{"compound": "Lu2Zn17", "space_group": "R-3m", "system": "(0001) face", "method": "PET-MAD, on structures that it relaxed and DFT didn't", "remark": "on the LuZn3 side of (0001), next to Lu and Zn", "barrier to splitting gaseous N2 by a learned potential, which relaxed the structures [eV]": 0.51, "barrier to splitting adsorbed N2 by a learned potential, which relaxed the structures [eV]": 1.06, "transition-state energy for splitting N2 by a learned potential, which relaxed the structures [eV]": 0.515, "energy of N2's fragments side by side by a learned potential, which relaxed the structures [eV]": -1.42}
{"compound": "Zr2Ge", "space_group": "P-62m", "system": "(21-31) surface", "method": "r2SCAN meta-GGA", "surface energy [J/m2]": 1.94}